Within PBE0-D3(BJ)//ωB97X-D3(BJ), the entrance-channel complex of the gas-phase HfF4 + CH3 → HfF3 + CH3F abstraction (calculated as a doublet) (remark: not checked against measurements; strong spin-orbit coupling is left out) is found to have an enthalpy change from the free reactants at 298 K of -19.9 kJ mol⁻¹.
The reaction O-H* + HfCl4 → O-HfCl3* + HCl at a full inhibitor layer of 1,3-dimethylimidazol-2-ylidene (bound by IMe + H* → C5H9N2*; 0.7 per nm²) on a-SiO2 (4.1 OH/nm²) (10 Pa gas pressure, 1.45 nm² cell) was studied in transition-state theory on HSE06-D3(BJ)//r2SCAN+rVV10 (remark: not checked against measurements; one patch of a glass that a learned potential made; the slab has a lower form; with estimated vibrations), where its Arrhenius activation energy E_a with the adsorbed state as initial state, T = 250 °C equals 0.86 eV, its log10 of the rate constant from the adsorbed state in s⁻¹ at 250 °C equals 4.8, its log10 of the reverse rate constant in s⁻¹ at 250 °C equals 8.8, its Arrhenius activation energy for desorption of the gaseous product at 250 °C equals 0.34 eV, its log10(k_des/s⁻¹) of the gaseous product at 250 °C equals 12.4 and its lg of the reactive collision probability at the surface at 250 °C equals 0.0.
CO2* on Si-terminated t-MoSi2(112) was studied in RPBE//rev-vdW-DF2 (remark: the same calculation in rev-vdW-DF2 missed its lab check), where its E_ad (negative = bound) equals -0.12 eV and its formation energy taking H2O(g), CH4(g) and H2(g) as reference states equals 1.90 eV.
Within rev-vdW-DF2, the conversion of Mo(NH2)I3* and H* to Mo(NH2)I2* and HI* on the mixed Mo–N termination of β-Mo2N(001) (remark: this method puts whole depositions too far uphill; the program warned about an electronic state; close to its periodic image, so may depend on the cell's size) is found to have a reaction energy relative to isolated adsorbed species, without coadsorbate interactions of 1.89 eV.
The Al self-interstitial (Al(i)) in Al3Y (P6_3/mmc, #194) was studied in RPBE (remark: the same calculation in r2SCAN missed its lab check on diffusion in compounds), where its basal-plane migration energy equals 0.10 eV, its Q⊥c (formation plus migration), stoichiometric crystal at 300 °C equals 3.15 eV, its E_m along c equals 0.28 eV, its E_a of diffusion along [001], formation energy included, stoichiometric material at 300 °C equals 3.33 eV and its c-direction migration barrier E_m (reference: lowest metastable intermediate on the path) equals 0.21 eV.
An In atom (neighbours O at 2.09, 2.13, 2.13, 2.14 and 2.18 Å; nearest metal Zn at 3.02 Å; 2.79 Å from the defect) at interstitial H (charge 0; as H on metal; nearest metals Zn at 1.7 Å, In at 2.0 Å, Zn at 2.7 Å, In at 2.8 Å and Zn at 3.2 Å) in amorphous multicomponent oxide with In, Ga and Zn cations in a mole ratio of 1:1:4 was studied in LAK on r2SCAN geometries (remark: a learned potential made the glass; the structure isn't a minimum in HSE06; the isotropic part lacks core polarization; this form is never the stable one in HSE06), where its isotropic ¹¹⁵In HFCC equals -51.6 MHz, its weakest principal hyperfine coupling to the indium-115 nucleus equals -50.1 MHz, its middle eigenvalue of the In-115 hyperfine matrix (ordered by magnitude) equals -51.9 MHz and its principal hyperfine parameter A_ii of ¹¹⁵In (largest in magnitude) equals -52.8 MHz.
An In atom (bonded to 5 O; 3.02 Å from the defect) at an O vacancy holding one H (charge +1; as H on metal; the missing O was bonded to 3 In; nearest metals In at 2.2 Å, In at 2.2 Å, In at 3.0 Å, Zn at 3.2 Å and In at 3.7 Å) in low-density a-InGaZnO4 (ρ = 4.75 g/cm³) was studied in DFT (r2SCAN) (remark: such values missed their lab check, which had only other elements; a learned potential made the glass), where its ¹¹⁵In NQCC (C_Q) equals 379 MHz and its asymmetry η_Q of the quadrupole coupling tensor equals 0.13.
Within transition-state theory with Eckart tunneling on PW6B95-D3(BJ)//ωB97X-D3(BJ), the gas-phase reaction Al(CH3CH(CH3)O)(CH3)2 + cyclo[OSiH2OSiH2OSiH2OSiH2] → Al(OSiH2OSiH2OSiH2OSiH2CH3)(CH3CH(CH3)O)(CH3) (second reactant: a molecular model of a siloxane ring of four Si; surface modeled: silica) (remark: not checked against measurements) is found to have a log10 of the high-pressure-limit rate constant (cm³ molecule⁻¹ s⁻¹) at 100 °C of -20.0, a log10 of the high-pressure-limit rate constant (cm³ molecule⁻¹ s⁻¹) at 200 °C of -19.5, a log10 of the high-pressure-limit rate constant (cm³ molecule⁻¹ s⁻¹) at 300 °C of -19.2 and a log10 of the high-pressure-limit rate constant (cm³ molecule⁻¹ s⁻¹) at 400 °C of -18.9.
Within rev-vdW-DF2, WCl6* + Al* -> WCl5* + AlCl* on W (110) (remark: this method puts whole depositions too far uphill) is found to have a reaction energy relative to isolated adsorbed species, without coadsorbate interactions of -3.81 eV.
*SiIN(CH3)2 → *SiN(CH3)2 + *I on NbSi2(10-12) (Si-terminated) was studied in optB88-vdW//rev-vdW-DF2 (remark: the same calculation in rev-vdW-DF2 missed its lab check), where its activation energy (E_a) relative to the adsorbed reactant state equals 0.46 eV.
the isolated neutral Cd–Hf diatomic system (energies in the center-of-mass system, collision at zero impact parameter, lowest state found) was studied in scalar-relativistic ωB97M-V (remark: not checked against measurements; lacks spin-orbit coupling, which matters here), where its minimum approach distance at an energy of 1 eV equals 2.366 Å, its minimum approach distance at an energy of 3 eV equals 2.130 Å, its minimum approach distance at an energy of 10 eV equals 1.820 Å, its minimum approach distance at an energy of 30 eV equals 1.516 Å and its minimum approach distance at an energy of 100 eV equals 1.213 Å.
Within B3LYP-D4/C-PCM, the second transition state in the aqueous cleavage of the Al-As bond of AlCl2(H2O)-AsH2 (a cluster model of AlAs) by acid hydrolysis with H3O⁺ (3 further explicit waters, etchant at 1 mol/L, hydrolysis; at this point: Al-As breaks) is found to have a d(Al–As) for the bond to the leaving group of 3.293 Å and a magnitude of the imaginary vibrational frequency of 37 cm⁻¹.